W(110) with an ordered (2×1) O adlayer in triply coordinated sites at θ = 1/2, reaction H2 → H* + H* (dissociative adsorption), 1.13 nm² cell by transition-state theory on rev-vdW-DF2//r²SCAN+rVV10 (remark: r2SCAN+rVV10 missed its lab check on barriers; a barrierless path may exist) -> lg(r/s⁻¹) per free surface site, gas → TS, 1 Torr, 100 °C 3.5, lg(r/s⁻¹) per free surface site, gas → TS, 1 Torr, 200 °C 3.8, lg(r/s⁻¹) per free surface site, gas → TS, 1 Torr, 300 °C 4.0, lg(r/s⁻¹) per free surface site, gas → TS, 1 Torr, 400 °C 4.2
wurtzite-type Zn0.67Mg0.33O containing Sc at 8.33% of cation sites and charge-balancing cation vacancies at 4.17% of cation sites, stress-free, one quasi-random Zn26Mg16Sc4O48 cell, single domain by DFT-PBEsol (remark: the same calculation in r2SCAN+rVV10 missed its lab check; uncertain, as one strain is very soft; functionals disagree widely) -> piezoelectric tensor component d33 46.7 pm/V
hcp Ru (21-31) twin boundary, Zr segregant, substituting for Ru 1.6 Å from the boundary plane, one solute atom per 0.93 nm² by DFT (r2SCAN) (remark: this method missed its lab check) -> energy of the segregated solute minus that of the solute on a substitutional site in bulk Ru -1.23 eV
a-InGaZnO (In:Ga:Zn = 5:1:3), Zn atom (neighbours O at 1.96, 1.97 and 2.01 Å; H at 1.66 Å; nearest metal Zn at 2.75 Å; 1.66 Å from the defect) at an O vacancy holding one H (charge -1; as H on metal; the missing O was bonded to 2 In and 2 Zn; nearest metals Zn at 1.7 Å, Zn at 2.0 Å, In at 2.3 Å, In at 2.4 Å and Ga at 3.5 Å) by DFT (r2SCAN) (remark: not checked against measurements; a learned potential made the glass; it may ionize in a larger cell; metals trap two of the electrons, and in HSE06 such forms are almost never as stable as charge +1; without the cell's charged background, about 0.2 eV higher per unit of positive charge; with the core hole its sign may differ) -> initial-state chemical shift of the Zn 1s binding energy from its mean in the defect-free film 1.22 eV, initial-state Zn 1s core-level shift (CLS) from the same atom's binding energy in the pristine structure 0.95 eV